First-principles data

Nb2N (P-31m), interstitial C, C takes a site of N and pushes that atom out, under 1 bar each of CH4 and H2, if no compound forms by RPBE on rescaled r2SCAN geometries (remark: not checked against measurements; the lowest interstitial has a host atom off its site, which may take a high barrier to reach; in the undisturbed crystal it would dissolve less, bind to vacancies more strongly and perhaps move faster) -> log10 of the solubility in C atoms per host atom (100 °C) -3.2